Compound & Symmetry & System & experiment & Functional & Remark & Result \\
\hline
ScAsSe$_{2}$Te & R3m & - & - & PBE & doubtful: the gap is so narrow that the bands may be inverted & hole eff. mass (directional harmonic avg.) 0.126 m0 \\
TaVF & Cm & +2% biaxial strain parallel to (001) & - & LDA & - & DOS within ~0.2 eV of E$_{F}$ 0.610 states/eV per atom; avg. Fermi velocity v$_{F}$ 3.391 10⁵ m/s; E(ε) − E(0) 7.904 meV per atom; mean biaxial stress (tension positive) 4.958 GPa \\
Ba$_{2}$SrTi$_{3}$O$_{9}$ & P4mm & - & - & PBE & - & calculated bandgap 1.79 eV \\
Na$_{2}$Mn$_{2}$CS & P4mm & - & - & SevenNet-l3i5 (machine-learned potential) & doubtful: it relaxed to a cell whose proportions differ from the given one's by over 8% & formation enthalpy -0.32 eV/atom \\
Zn$_{3}$S$_{2}$Se & P3m1 & +2% biaxial strain parallel to (0001) & - & PBEsol & - & E(ε) − E(0) 6.570 meV per atom; mean biaxial stress (tension positive) 2.800 GPa \\
LiTlMn$_{4}$O$_{10}$ & Pm & - & - & r²SCAN & - & total magnetic moment per atom 0.75 μB per atom \\
rock-salt strontium selenide & - & - & zone-centre TO phonon = 141 cm⁻¹ & PBEsol & without LO-TO splitting & highest phonon wavenumber at q = 0 (without LO–TO splitting) 137 cm⁻¹ \\
ZrGeSi$_{2}$O$_{8}$ & C2/m & at 6 GPa & - & PBEsol & - & average volume per atom 9.3 Å3/atom \\
Sr$_{2}$HfSnO$_{6}$ & Fm$\bar{3}$m & - & - & r²SCAN & without LO-TO splitting & highest phonon wavenumber at q = 0 (without LO–TO splitting) 852 cm⁻¹ \\
ferberite (FeWO4) & P2/c & -0.8% uniaxial strain along [001] & - & PBE & - & maximum first-shell bond length around oxygen 2.135 Å; mean strain normal to the load axis 0.250 % \\
BaTe & Fm-3m & on the lattice of BaSe & - & PBE & - & calculated bandgap 1.14 eV \\
InAg$_{3}$Li$_{4}$S$_{4}$ & P$\bar{4}$3m & - & - & PBE & - & formation enthalpy -0.61 eV/atom \\